Computed values

Compound; Space group; Case; Theory; Calculated smallest direct gap [eV]
tetragonal Hf3SnO8; I-42m, no. 121; +1.2% biaxial strain in the (001) plane; DFT-HSE06; 5.367
rhombohedral Cd3ZnS4; R3m, no. 160; -; DFT-PBEsol; 1.105
monoclinic LaAuTe2; C2/m, no. 12; -; GW (G0W0 from r2SCAN); 1.492
orthorhombic CdHgZnTe3; Imm2, no. 44; -; DFT-HSE06; 1.072
KZn4P3; R-3m; -; TPSS; 0.664
hexagonal AgAlO2 (silver aluminium oxide); P6_3/mmc, no. 194; -; GW (G0W0 from HSE06); 4.590
tetragonal K2Mg2PAs; P4mm, no. 99; -; mBEEF; 2.354
rhombohedral BaCN2 (barium carbodiimide); R-3m, no. 166; -0.5% biaxial strain in the (0001) plane; evGW0@r2SCAN; 5.837